DFT results

Calculations on an In atom (neighbours O at 2.05, 2.06, 2.07 and 2.11 Å; nearest metal Ga at 2.89 Å; 2.97 Å from the defect) at an O vacancy (charge +2; the missing O was bonded to 2 In and 2 Zn; nearest metals Zn at 1.9 Å, Zn at 2.3 Å, In at 2.3 Å, In at 3.0 Å and Zn at 3.3 Å) in reduced-density amorphous InGaZnO4 (ρ = 4.75 g cm⁻³) with LAK on r2SCAN geometries (remark: such values missed their lab check, which had only other elements; a learned potential made the glass; the structure isn't a minimum in HSE06; includes a lasting rearrangement of the glass) yield an indium-115 quadrupolar coupling C_Q of 317 MHz and an electric field gradient asymmetry parameter of 0.84.

Calculations on an In atom (bonded to 5 O and 1 H; to 6 O without the defect; 2.31 Å from the defect) at an O vacancy holding one H (charge +1; as H on metal; the missing O was bonded to 4 In; nearest metals In at 2.2 Å, In at 2.2 Å, In at 2.3 Å, In at 2.3 Å and In at 3.4 Å) in a-In–Ga–Zn–O with cation ratio In:Ga:Zn = 10:1:1 with LAK on r2SCAN geometries (remark: such values missed their lab check, which had only other elements; a learned potential made the glass) yield an indium-115 quadrupolar coupling C_Q of 150 MHz.